Simulation summary

With r2SCAN+rVV10, we obtain for tetragonal P42/nmc ZrO2 with Sc substituting 12.5% of the cation sites and charge-compensating vacancies on 3.12% of the O sites (stress-free, Zr28Sc4O62 SQS supercell, one configuration) (remark: this method missed its lab check) an orientationally averaged static dielectric constant, clamped cell of 38.4, a smallest principal component of the clamped static dielectric tensor of 21.1, a middle eigenvalue of the static dielectric tensor at fixed strain of 44.7 and an ε_max^S (static, largest principal value) of 49.5.